First-principles data

formula & system & method & remark & result \\
\hline
methylated amorphous SiO2 (a model of SiOCH), with 2.8 Si-CH3 and 1.4 OH per nm² & reaction C-H* + RuO4 → C-(RuO4·H)* at a full inhibitor layer of HCOOH (bound by HCOOH + OH* → CHO2* + H2O; 1.4 per nm²), 1.45 nm² cell & ωB97M-V//r²SCAN+rVV10 & not checked against measurements; its electronic state is in doubt; one patch of a glass that a learned potential made; the slab may have a lower form & ΔE‡ relative to the separated reactants 0.82 eV; activation barrier from the adsorbed state 1.36 eV; TS energy on the inhibited surface relative to that on the uninhibited surface, each at its best site 0.03 eV \\
pristine amorphous Al2O3 & reaction MoF6 → MoF5* + F*, 1.11 nm² cell & r²SCAN+rVV10 & this method missed its lab check on barriers; a higher saddle may lie on the way; one patch of a glass that a learned potential made & ΔE‡ relative to the separated reactants -2.47 eV \\
Ru(0001) (clean surface) & reaction Hf(OtBu)4 → C16H35HfO4* + H* (by C-H scission; Hf(OtBu)4 = tetrakis(tert-butoxo)hafnium) at a full inhibitor layer of butylphosphonic acid (bound by BuPO3H2 → PC4H10O3* + ½ H2; 5.7 per nm²), 1.57 nm² cell & r²SCAN+rVV10 & not checked against measurements; a surface atom is drawn up, over an unknown barrier; from a constrained structure, not a true saddle; its electronic state is in doubt; the reference layer relaxed to a lower form & ΔE‡ relative to the separated reactants 8.14 eV; activation barrier from the adsorbed state 8.92 eV; TS energy on the inhibited surface relative to that on the uninhibited surface, each at its best site 10.46 eV \\
amorphous Si3N4 with surface densities of 4.3 NH2 and 4.3 NH per nm² & reaction [C2F3O2]* + MoO2Cl2 → Cl* + [C2F3O2]MoO2Cl at a full inhibitor layer of CF3COOH (bound by CF3COOH + NH2* → C2O2F3* + NH3; 3.4 per nm²), 1.16 nm² cell & optB88-vdW//r²SCAN+rVV10 & not checked against measurements; its edge-sharing tetrahedra may be unusually reactive; one patch of a glass that a learned potential made; the slab has a lower form & ΔE‡ relative to the separated reactants 1.25 eV; activation barrier from the adsorbed state 2.07 eV; ΔE_rxn (separated reactants → adsorbed products) 0.15 eV; reaction energy between isolated reactants and isolated products 0.79 eV \\
W(110) (clean surface) & reaction H2 → H* + H*, 1.13 nm² cell & rev-vdW-DF2//r²SCAN+rVV10 & r2SCAN+rVV10 missed its lab check on barriers & ΔE‡ relative to the separated reactants -0.38 eV \\